DFT results

r2SCAN predicts that Hf2FeGe (P2_1/m) has a minimum spin-wave velocity of 64 km s⁻¹.
r²SCAN+U gives BaEuI2F2 (P4mm) an asymptotic Curie temperature of -1.4 K.
r2SCAN gives Zr3IrGa3 (Cmcm) an iridium electric field gradient (V_zz) of -12.0 ×10²¹ V/m², a quadrupole asymmetry parameter for iridium of 0.36, a magnitude of C_Q(Ir) of 237 MHz and a highest NQR transition frequency for Ir of 121 MHz.
r2SCAN predicts that Sc3Pt3Zn2 (P63/mcm) has a platinum electric field gradient (V_zz) of -5.21 ×10²¹ V/m² and a quadrupole asymmetry parameter for platinum of 0.45.